Calculated properties

With a mean-field microkinetic model on rev-vdW-DF2 (worse than guessing on published processes), we obtain for thermal atomic layer deposition of Mo3Si on the Si-terminated Mo3Si(110) surface from MoH2Cp2 followed by SiH2I2 (doses: 10 Pa for 2 s then 100 Pa for 10 s, with 5 s purges) (remark: this model missed its lab check; growth from the precursor alone may be false; the model has no sink for the precursor's carbon, so any that stays limits growth; some by-products' volatility is assumed; no growth of Mo3Si, with solid C favoured; that may be false, as this functional puts deposition too far uphill) a net Si growth per cycle at 400 °C of 0.0052 atoms/nm².

Calculations on the thermal CoSi ALD cycle Co(iPr-DAD)2/purge/Si3H8/purge on Co/Si-terminated CoSi(100) (doses: 10 Pa for 2 s then 100 Pa for 10 s, with 5 s purges, iPr-dad: 1,4-diisopropyl-1,4-diazabutadiene) with a mean-field microkinetic model on optB88-vdW//rev-vdW-DF2 (worse than guessing on published processes) (remark: this model missed its lab check; the model has no sink for the precursor's carbon, so any that stays limits growth; no growth of CoSi, with solid C favoured; that may be false, as this functional puts deposition too far uphill) yield a net Si growth per cycle at 200 °C of 0.00 atoms/nm².

Calculations on thermal ALD of TiSi2 on Si/Ti-terminated C54-TiSi2(131) (axes a < b < c) from TiCpCl3, then SiH3Cl (doses: 10 Pa for 2 s then 100 Pa for 10 s, with 5 s purges) with a mean-field microkinetic model on rev-vdW-DF2 (worse than guessing on published processes) (remark: this model missed its lab check; the model has no sink for the precursor's carbon, so any that stays limits growth; saturation is unsure, as dense layers rebuild the surface; no growth of TiSi2, with solid SiC favoured; that may be false, as this functional puts deposition too far uphill) yield a net Si growth per cycle at 400 °C of 0.00 atoms/nm² and a net Ti growth per cycle at 400 °C of 0.00 atoms/nm².

With a mean-field microkinetic model on r2SCAN+rVV10//rev-vdW-DF2 (worse than guessing on published processes), we obtain for thermal ALD of TaSi2 on Si-terminated TaSi2(10-12) using Ta(CH3)3Cl2 and then SiH4 (doses: 10 Pa for 2 s then 100 Pa for 10 s, with 5 s purges) (remark: this model missed its lab check; the model has no sink for the precursor's carbon, so any that stays limits growth; saturation is unsure, as dense layers rebuild the surface; no growth of TaSi2, with solid SiC favoured; that may be false, as this functional puts deposition too far uphill) a net Si growth per cycle at 400 °C of 0.00 atoms/nm² and a net Ta growth per cycle at 400 °C of 0.00 atoms/nm².

Calculations on thermal ALD of Ti5Si3 on Si/Ti-terminated Ti5Si3(0001) from TiCpCl3, then Si2H6 (doses: 10 Pa for 2 s then 100 Pa for 10 s, with 5 s purges) with a mean-field microkinetic model on rev-vdW-DF2 (worse than guessing on published processes) (remark: this model missed its lab check; the model has no sink for the precursor's carbon, so any that stays limits growth; no growth of Ti5Si3, with solid SiC favoured; that may be false, as this functional puts deposition too far uphill) yield a net Si growth per cycle at 300 °C of 0.00 atoms/nm², a net Ti growth per cycle at 300 °C of 0.00 atoms/nm², a net Si growth per cycle at 400 °C of 0.00 atoms/nm² and a net Ti growth per cycle at 400 °C of 0.00 atoms/nm².